r²SCAN+rVV10 gives chalcopyrite AgAlS2 (space group I-42d) a lattice thermal conductivity along a at 300 K by the Boltzmann equation in r2SCAN of 1.13 W/(m K), a lattice thermal conductivity along b at 300 K by the Boltzmann equation in r2SCAN of 1.13 W/(m K), a lattice thermal conductivity along c at 300 K by the Boltzmann equation in r2SCAN of 1.00 W/(m K), a free path beyond which half of the heat is carried at 300 K by the Boltzmann equation in r2SCAN of 4.8 nm, a mean lattice thermal conductivity with one isotope of each element at 300 K by the Boltzmann equation in r2SCAN of 1.09 W/(m K) and a share of the heat-carrying phonons' scattering that is by four-phonon collisions at 300 K by the Boltzmann equation in r2SCAN of 33.1 %.